An In atom (bonded to 5 O; 2.82 Å from the defect) at interstitial H (charge -1; as H on metal; nearest metals Zn at 1.8 Å, In at 1.9 Å, Zn at 2.7 Å, Ga at 2.7 Å and In at 2.8 Å) in low-density amorphous InGaZnO4 (5.24 g/cm³) was studied in r²SCAN (remark: not checked against measurements; a learned potential made the glass; usually not the lowest form at this charge; includes a lasting rearrangement of the glass; without the cell's charged background, about 0.2 eV higher per unit of positive charge; with the core hole its sign may differ), where its initial-state In 1s binding-energy shift (relative to its element's mean in the defect-free film) equals 0.37 eV and its initial-state In 1s binding-energy shift (relative to the same atom without the defect) equals -0.15 eV.